Calculated properties

At the r2SCAN+rVV10 level, AgAlP2S6 (#4) shows a magnetic moment of 0.00 μB per atom.

According to r²SCAN, a dilute Cu solute in Hf2TaW2C5 (#156) has a heat of solution of Cu of 2.26 eV, a heat of solution of Cu at saturation of 2.26 eV, a change of volume by one atom of Cu of -0.8 Å³ and an excess of the heat at saturation over that from the element of 0.00 eV.